Simulation summary

[HSE06-D3(BJ)//r2SCAN+rVV10] slab of Si(111) in which every first-layer atom is bonded to one CH3, etch step (*Si)3Si(CH3) + H2O(g) → (*Si)2Si(CH3)(OH) + *SiH (H2O breaking the Si-Si back bond), in-plane cell area of 1.15 nm² (remark: not checked against measurements): binding energy of the reactant to the surface (negative if bound) = -0.11 eV, E(product) − E(separated reactants) = 0.91 eV
[rev-vdW-DF2//r2SCAN+rVV10] α-cristobalite SiO2(101) slab with 4.9 single Si–OH groups per square nanometer of surface, reaction O-GaMe2* + NH2 → O-GaMe(CH2)* + NH3 (hydrogen abstraction by a radical; following O-H* + GaMe3 → O-GaMe2* + CH4; the grafted Ga is bonded to one O and one OH of the surface), simulation cell of area 1.63 nm² (remark: not checked against measurements; no other adsorption site was searched): initial-state adsorption energy ΔE_ads (negative if energetically favourable) = -0.52 eV